| compound | space group | case | theory | remark | static dielectric constant | observed |
|---|---|---|---|---|---|---|
| HfO8Sn3 | P2 | - | r²SCAN | - | 13.6 | - |
| AlO3Sc | R32 | - | GGA-PBEsol | - | 16.3 | - |
| Ba2Sr4ZrO8 | I4/mmm | - | GGA-PBEsol | - | 23.3 | - |
| SiO2 | P21 | at 4 GPa | r²SCAN | - | 4.2 | SiO2 (amorphous, fused quartz) at ambient pressure: static permittivity 3.9 (at 1 MHz) |
| Mg2O4Pt | Pbam | - | GGA-PBEsol | - | 11.3 | - |
| wurtzite-derived Mg2N3Sb | Cmc2_1 | - | r²SCAN | - | 8.9 | - |
| Ba2Hf3S8 | C2/m | - | GGA-PBEsol | - | 19.8 | - |
| Cs4KRb3Te4 | P-43m | - | r²SCAN | - | 5.9 | - |
| Ag2BaGeCl6 | R3 | - | r²SCAN | - | 14.3 | - |
| Ba5SSe3SrTe2 | Cm | - | r²SCAN | - | 12.8 | - |
| MgGeP2 | I-42d | - | r2SCAN+D3(BJ) | - | 10.5 | - |
| FInSe | P6_3mc | - | r²SCAN | doubtful | 21.9 | - |
| Cu2NaPSSe3 | Cm | - | GGA-PBEsol | doubtful | 11.7 | - |
| AgGaO8Se2 | C2/m | - | r2SCAN+D4 | - | 8.6 | - |
| Ga2Se2SrTe2 | Cccm | - | GGA-PBEsol | doubtful | 13.0 | - |
| Ag2Au2SnPbO4 | C2 | -1% biaxial strain in the (001) plane | GGA-PBEsol | doubtful | 16.4 | - |